First-principles data

When trigonal CrGaCu2O4 in P-3m1, #164 is calculated with r2SCAN+U shifted to the HSE06 gap, the ordinary index no at 589 nm (E ⊥ c) is 2.50 and the index of refraction for c-polarized light (589 nm) is 2.22.
When Cs2Ag2TiS4 in P42/mcm is calculated with r2SCAN+rVV10, the B0 is 30 GPa.
We ran r2SCAN+rVV10 shifted to the HSE06 gap on monoclinic CaLi2Br4 in C2/m, #12 and found that its principal refractive index at 589 nm (axis inclined 26° to c) is 1.75, its principal refractive index at 589 nm (11° from a) is 1.76 and its refractive index along the b axis at 589 nm is 1.77.
We ran r²SCAN on orthorhombic VBiEu2O6 in Cmc2_1, #36 and found that its main component Vzz of the EFG tensor at Eu is 9.77 ×10²¹ V/m², its Eu-site field-gradient asymmetry parameter is 1, its magnitude of e²qQ/h at the Eu site is 213 MHz, its highest nuclear quadrupole resonance frequency of europium is 56.5 MHz, its main component Vzz of the EFG tensor at Bi is -27.1 ×10²¹ V/m² and its Bi-site field-gradient asymmetry parameter is 0.28.
When CoMn2O6 in P-31m is calculated with r2SCAN+U+rVV10, the effective mass of holes in the a–b plane is 2.4 m0 and the effective mass of holes in the c direction is 2.6 m0.
We ran r²SCAN on orthorhombic Al3YLa2 in Cmmm, #65 and found that its abs. cross section per particle volume (small sphere in water, 400–700 nm) is 13 μm²/μm³ and its abs. cross section per particle volume (small sphere in water, 700–1350 nm) is 3.0 μm²/μm³.
When triclinic SrSc2Se4O12 in P-1, #2 is calculated with r²SCAN, the atomic volume is 15.2 Å³/atom.
We ran r²SCAN on TaCoRh2 in P4/mmm and found that its main component Vzz of the EFG tensor at Ta is -1.57 ×10²¹ V/m², its Ta-site field-gradient asymmetry parameter is 0.00, its magnitude of e²qQ/h at the Ta site is 121 MHz, its highest nuclear quadrupole resonance frequency of tantalum is 25.9 MHz, its main component Vzz of the EFG tensor at Co is -4.23 ×10²¹ V/m² and its Co-site field-gradient asymmetry parameter is 0.00.
We ran r²SCAN on orthorhombic In4IrLa in Cmcm, #63 and found that its abs. cross section per particle volume (small sphere in water, 400–700 nm) is 16 μm²/μm³ and its abs. cross section per particle volume (small sphere in water, 700–1350 nm) is 4.7 μm²/μm³.
When hexagonal Al6Ag4Sr in P-6m2, #187 is calculated with r²SCAN, the spectral reflectance R(λ) at 450 nm is 64 %, the spectral reflectance R(λ) at 550 nm is 63 %, the spectral reflectance R(λ) at 633 nm is 69 % and the spectral reflectance R(λ) at 650 nm is 69 %.
We ran r2SCAN+U on Pu(HSO4)2(SO4) in P-1 and found that its calculated energy gap is 1.35 eV.
When the 119Sn Mössbauer spectrum of monoclinic Sn3La7 in C2/m, #12 is calculated with r²SCAN, the mean IS (vs. CaSnO3 or SnO2) is 1.84 mm/s.
We ran r²SCAN on SOD-zinc oxide and found that its dE_g/dP is 2.7 meV/GPa, its calculated band-gap deformation potential dE_g/d ln V is -0.33 eV, its calculated hydrostatic deformation potential of the lowest direct gap (dE/d ln V) is -0.33 eV and its B is 120 GPa. In the lab, ZnO (P63mc) shows a bulk modulus of 139.4 GPa (adiabatic). In the lab, ZnO (wurtzite, P63mc) shows a pressure slope of the gap of 23.6 meV/GPa (powder, A-exciton ground state, micron-size particles, optical absorption).
We ran r²SCAN on SrZn2As2 in Pnma and found that its mean atoms-in-molecules (AIM) basin volume for Sr is 19.8 Å^3, its mean atoms-in-molecules (AIM) basin volume for Zn is 15.3 Å^3 and its mean atoms-in-molecules (AIM) basin volume for As is 29.7 Å^3.
When triclinic ScK2HBr6 in P-1, #2 is calculated with r2SCAN+rVV10, the main component Vzz of the EFG tensor at K is 1.20 ×10²¹ V/m², the K-site field-gradient asymmetry parameter is 0.49, the magnitude of e²qQ/h at the K site is 1.75 MHz, the highest nuclear quadrupole resonance frequency of potassium is 0.906 MHz, the main component Vzz of the EFG tensor at Sc is 2.77 ×10²¹ V/m² and the Sc-site field-gradient asymmetry parameter is 0.43.
When SrMgAu2Al2 in P-3m1 is calculated with r²SCAN, the resistivity–mean free path product along the worst axis is 89.2 ×10⁻¹⁶ Ω m².
When rhombohedral ErRbS2 in R-3m, #166 is calculated with r2SCAN+rVV10, the formation energy from the elements is -2.18 eV atom⁻¹.
We ran r2SCAN+U on CaMnO2 in P4/mmm and found that its magnitude of e²qQ/h at the Mn site is 3.49 MHz and its highest nuclear quadrupole resonance frequency of manganese is 1.04 MHz.
When trigonal BaGeReO6 in P312, #149 is calculated with r²SCAN, the E_hull is 56 meV/atom, the E_coh is 5.55 eV atom⁻¹, the density ρ is 6.26 g/cm^3 and the formation energy with SOC is -2.154 eV atom⁻¹.
We ran r²SCAN on tetragonal AuPd6V in P4/mmm, #123 and found that its mean atoms-in-molecules (AIM) basin volume for V is 9.8 Å^3, its mean atoms-in-molecules (AIM) basin volume for Pd is 15.4 Å^3 and its mean atoms-in-molecules (AIM) basin volume for Au is 17.5 Å^3.
We ran r²SCAN on monoclinic CeK2O3 in C2/m, #12 and found that its mean atoms-in-molecules (AIM) basin volume for K is 19.3 Å^3, its mean atoms-in-molecules (AIM) basin volume for Ce is 16.4 Å^3 and its mean atoms-in-molecules (AIM) basin volume for O is 16.7 Å^3.
When RhInGe in P-62m is calculated with r²SCAN, the orbital-resolved DOS at EF for Rh 4d (eV⁻¹ per Rh atom) is 0.47, the orbital-resolved DOS at EF for In 5s (eV⁻¹ per In atom) is 0.075, the orbital-resolved DOS at EF for In 5p (eV⁻¹ per In atom) is 0.17, the orbital-resolved DOS at EF for Ge 4s (eV⁻¹ per Ge atom) is 0.091 and the orbital-resolved DOS at EF for Ge 4p (eV⁻¹ per Ge atom) is 0.31.
When monoclinic CuNi2Y2 in C2/c, #15 is calculated with r²SCAN, the orbital-resolved DOS at EF for Y 4d (eV⁻¹ per Y atom) is 0.85, the orbital-resolved DOS at EF for Ni 3d (eV⁻¹ per Ni atom) is 0.43 and the orbital-resolved DOS at EF for Cu 3d (eV⁻¹ per Cu atom) is 0.10.
When double perovskite RhMgLa2O6 is calculated with r²SCAN, the magnetization M is 0.10 μB/atom.